monoclinic HfO2 [#14], defect pair of a missing O atom and a missing O atom, charge +1, spin 1/2, on the O site with 4 Hf at a mean 2.20 Å and the O site with 3 Hf at a mean 2.08 Å, about C1 symmetry, nucleus: Hf with 6 O at 2.03 to 2.22 Å, with the most spin by HSE (remark: hardly checked against measurements for such a metal; the orbital term is left out, and may be large; the isotropic part lacks core polarization) => isotropic hyperfine coupling constant of ¹⁷⁷Hf 118 MHz, dipolar ¹⁷⁷Hf hyperfine coupling constant T (A∥ = a_iso + 2T) 10.9 MHz